formula & space group & system & functional & remark & result \\
\hline
LaVOSe2 & C2/m & - & r2SCAN meta-GGA & - & theoretical bandgap 0.00 eV \\
double perovskite barium nickel tungstate & - & (110) face, terminated by 2 O, with Ba$_2$NiWO$_2$ beneath, from the bulk band edges & r²SCAN+U & - & EA 2.78 eV \\
gamma-indium monoselenide & - & point defect V$_{Se}$, site 3a at 0 0 0.49, in the growth that favours it most & r²SCAN+rVV10 with HSE06 band edges & - & E$_f$(q = 0, E$_F$ = E$_{VBM}$) 1.26 eV; E$_f$(q = -1, E$_F$ = E$_{VBM}$) 2.38 eV; E$_f$(q = -2, E$_F$ = E$_{VBM}$) 3.83 eV \\
BiSbTe$_3$ & R3m, rhombohedral & point defect Te$_{Bi}$ & r²SCAN+rVV10 with HSE06 band edges & - & (-/+) defect level above the top of the valence band 0.38 eV; (-/+) defect level below the bottom of the conduction band 0.26 eV \\
Sr$_3$Mg$_2$Cu$_2$P$_4$ & P$\bar{3}$m1, trigonal & (10$\bar{1}$0) face, terminated by a half layer of Sr, with MgCuP$_2$ beneath, from the bulk band edges & r2SCAN meta-GGA & The ionisation energy lies outside the usual range, so it may be wrong & ionization potential (IP) 1.75 eV \\
Ca$_2$(O$_2$)Br$_2$ & C2/m, monoclinic & - & r²SCAN+rVV10 & - & formation energy -2.24 eV atom⁻¹ \\
Be2SnSiP4 & I-4 & (001) surface, ending in half a plane of BeSn over 2 P, from the bulk band edges & r2SCAN meta-GGA & - & EA 3.85 eV \\
GeSb$_2$Te$_4$ (GST124) & R3m, rhombohedral & point defect Ge$_{Sb}$, site 3a at 0 0 0.57, in the growth that favours it most & r²SCAN+rVV10 with HSE06 band edges & Its formation energy is below zero at every Fermi level, so either the crystal takes up this defect in bulk, or a competing phase that would limit it isn't listed & E$_f$(q = 0, E$_F$ = E$_{VBM}$) -0.16 eV; E$_f$(q = -1, E$_F$ = E$_{VBM}$) -0.16 eV \\
Sr$_5$CaAl$_2$O$_8$F$_2$ & Fmm2, orthorhombic & point defect V$_{Sr}$, site 8d at 0.17 0 0.34 & r²SCAN with HSE06 band edges & further charges may be stable & unpaired-spin count for q = 0 0.00; unpaired-spin count for q = -1 1; unpaired-spin count for q = -2 0.00 \\
Cr$_3$IrN & Pm$\bar{3}$m, cubic & (110) face, terminated by a half layer of Cr, with CrIrN beneath & r2SCAN meta-GGA & - & outward shift δz of outer Cr atoms with respect to mid-slab -0.24 angstrom \\
In$_2$AlN$_3$ & Cmc2$_1$, orthorhombic & point defect Mg$_{Al}$ & r²SCAN with HSE06 band edges & further charges may be stable & (-/0) defect level above the top of the valence band 0.58 eV; (-/0) defect level below the bottom of the conduction band 1.48 eV \\
beta-gallium(III) oxide & - & Zr$_{Ga}$–Be$_{Ga}$ pair & HSE06 hybrid DFT & - & binding energy E$_b$ (> 0 is attractive) for Fermi level at the host's own trapped hole's level -0.21 eV; binding energy E$_b$ (> 0 is attractive) for E$_F$ at midgap 0.62 eV; binding energy E$_b$ (> 0 is attractive) for E$_F$ at the CBM 0.62 eV; binding energy E$_b$ (> 0 is attractive) for neutral pair from neutral constituents 3.61 eV \\